Calculated properties

TaAuBe(010) surface (Cmcm, orthorhombic) by RPBE (remark: on (010), next to Au and Ta) => energy of H2's fragments side by side in RPBE -0.04 eV
Hf3Cu4Si4 (Immm), (121) surface by RPBE (remark: on (121), next to Cu, Hf and Si) => energy of H2's fragments side by side in RPBE -0.37 eV